DFT results

* cubic BAs (space group F-43m), Ni on B's site: HSE06 distance from the Ni atom to its nearest neighbour, As (charge +1) 2.18 Å, displacement of the Ni atom from the lattice site (charge +1) 0.23 Å, distance from the Ni atom to its nearest neighbour, As (charge 0) 2.19 Å, displacement of the Ni atom from the lattice site (charge 0) 0.16 Å, distance from the Ni atom to its nearest neighbour, As (charge -1) 2.18 Å, displacement of the Ni atom from the lattice site (charge -1) 0.15 Å